First-principles data

LDA gives the (100) surface of Si7C (I-42m) (5.2 Å film) an electron affinity of 4.39 eV.